crystal	symmetry	system	observed	functional	remark	result
NiTi	P2₁/m	under -1.5% of biaxial strain in the (010) plane	-	LDA	-	mean density of states in a window of roughly ±0.4 eV centred on E_F 0.937 states/eV per atom
CoPtAgAl	F4̄3m	-	-	PBEsol	-	mean atomic volume 13.9 Å^3/atom
Ba₄In₂S₅Te₂	P4/mbm	(100) slab, 4.2 Å film	-	PBE0@PBE	-	E_vac − E_CBM 2.29 eV
GaAl₅N₆	P31m	substitutional Mg on the Al site (site 1 of 2), 1 in 15	-	PBE	-	computed largest energy gap near the Fermi level 3.478 eV; computed ε(lowest unoccupied) − ε(highest occupied) 0.000 eV
hcp Ag	P63/mmc	(0001) surface, 7.2 Å film	Ag (phase not stated): work function = 4.5 eV (approximate value, before Cs deposition)	PBEsol	-	workfunction 4.73 eV
BeZn3S3Se	R3m	(11-20) surface, 9.4 Å film	-	PBEsol	-	computed E_g^dir 2.453 eV
luzonite-type In₃GaAs₄	P4̄3m	-	-	PBE+D3	-	ΔE_f -0.26 eV/atom
TiMoCu2	Pmn21	-	-	vdW-DF	-	mean atomic volume 14.6 Å^3/atom
Hg3Mg3Se5S	P31m	-	-	LDA	doubtful: it includes the strain energy of another functional's geometry	ΔE_f -0.69 eV/atom
WS2	P63/mmc	-	formation enthalpy = -0.89619 eV/atom (298 K)	PBE+D3(BJ)	-	ΔE_f -0.96 eV/atom
Sn₂GeSi₅	P1	-	-	PBEsol	-	mean bond length at the Ge site for 4-fold coordination 2.477 Å
MoGeSi	I4mm	neutral Ge-on-Mo antisite defect, 27-atom cell, from the pure elements	-	r2SCAN	doubtful: it includes the strain energy of another functional's geometry	E_f 5.24 eV